First-principles data

Crystal	Space group	Method	Result	experimental value
CrPd$_5$P (chromium palladium phosphide)	P4/mmm, #123	DFT (r2SCAN)	calculated band gap 0.00 eV	-
TiSe$_2$ (titanium selenide)	P6$_3$/mmc, #194	r2SCAN+D3(BJ)	density 5.145 g/cm³; mean distance to the nearest neighbour 2.567 Å; lattice constant a 3.483 Å; lattice constant c 12.65 Å; shortest distance from Ti to another atom 2.567 Å	TiSe2 (hexagonal, P-3m1): density 5.26 g/cm³